| formula | case | functional | result |
|---|---|---|---|
| HfO2, tetragonal, S.G. P42/nmc | epitaxially strained to the (111) plane of the polar phase at 0% biaxial strain, in its own lowest-energy orientation | r2SCAN+rVV10 | mean net Bader charge of Hf 2.74 e; mean net Bader charge of O -1.37 e |
| polar o-phase of Hf0.5Zr0.5O2 (Pca2₁) | (001) layer biaxially strained by +1%, one Hf16Zr16O64 quasirandom cell, no configurational averaging | r2SCAN+rVV10 | mean net Bader charge of Hf 2.73 e; mean net Bader charge of Zr 2.69 e; mean net Bader charge of O -1.36 e |